* VPt3 (Pm-3m, #221): r²SCAN density of states within about 0.2 eV of the Fermi level 0.912 states/eV per atom, spin polarisation near the Fermi level 58.99 %, largest spin moment on one atom 1.616 μB [lab value: VPt3 (phase not stated): ordered moment 1 μB (for V, 1.7 K, atomically ordered)]
* MgTaPd6 (P4/mmm): r²SCAN density of states within about 0.2 eV of the Fermi level 0.420 states/eV per atom, shear modulus (Hill average) 75.38 GPa, Young's modulus (Hill average) 197.5 GPa, elastic constant C11 242.0 GPa, elastic constant C12 149.6 GPa, elastic constant C13 138.9 GPa
* VNbGe2 (P-6m2, #187), at 5 GPa: r²SCAN volume 17 Å³/atom
* RuGa2 (Fddd, #70): LDA (remark: doubtful: the gap is so narrow that the bands may be crossed or inverted) calculated smallest direct gap 0.897 eV
* Cs2TlCl5 (I4mm), -0.75% uniaxial strain along [110]: PET-OMat-S (machine-learned potential) energy relative to the unstrained cell 0.044 meV/atom, uniaxial stress, positive in tension -0.046 GPa
* 6H-Ba3SrTa2O9: B3PW91 calculated band gap 6.1 eV
* C4H4As8 (P21/c, #14): r2SCAN+D3(BJ) (remark: doubtful: it includes the strain energy of another functional's geometry) formation energy 0.2 eV/atom
* Pd2VMo2Se10 (P-3m1, #164): rVV10 volume 21 Å³/atom
* carbon disulfide (CS2) (P42/mnm, #136), +0.75% biaxial strain in the (001) plane: rVV10 (remark: doubtful) hole mass (harmonic mean over directions) 1.097 m_e
* Pb2Cd2SnS5 (I4mm, #107), +1% biaxial strain in the (110) plane, other dimensions held: r²SCAN energy relative to the unstrained cell 1.412 meV/atom, mean in-plane stress, positive in tension 1.053 GPa
* Mn2Fe4CoNi5 (Pmm2, #25): PET-OMat-S (machine-learned potential) volume 11 Å³/atom
* RhPtAl2 (P4/mmm, #123): PET-OMat-S (machine-learned potential) elastic constant C44 87.23 GPa, Poisson's ratio (Hill average) 0.316, longitudinal speed of sound in a polycrystal 5.298 km/s, transverse speed of sound in a polycrystal 2.751 km/s, elastic Debye temperature 379.3 K
* α-magnesium pyrovanadate (P21/c, #14), -2% uniaxial strain along [010]: PET-OMAD-S (machine-learned potential) (remark: without LO-TO splitting) highest zone-center phonon 989 cm-1
* Sb2TeSeS (C2/m): PET-OMat-S+D3(BJ) (machine-learned potential) formation energy -0.3 eV/atom
* Fe3CoAl4 (P4/mmm, #123), at 8 GPa: PBEsol density of states within about 0.2 eV of the Fermi level 0.864 states/eV per atom, spin polarisation near the Fermi level -61.66 %, largest spin moment on one atom 0.688 μB, magnetocrystalline anisotropy (positive for an easy axis) -0.007 meV/atom, magnetocrystalline anisotropy per volume (positive for an easy axis) -0.104 MJ/m³, orbital moment of the most magnetic element 0.035 μB
* Fe5Pt4Ni (Pmmm, #47): MACE-MPA-0 (machine-learned potential) bulk modulus 195 GPa